The band of the Si-H stretch of SiH2 bonded to Ge and Si (2 modes per cell) at the reacting site after the step Si2H6(g) → Si2H5* + H* (at two bonded surface atoms (bare Ge and bare Ge)) on Si(110) surface with all other sites capped by H (1.3 nm² cell) was studied in PBEsol (remark: not checked against measurements; the product may have lower forms), where its IIR per cell (E ⊥ surface) equals 6.6 km/mol.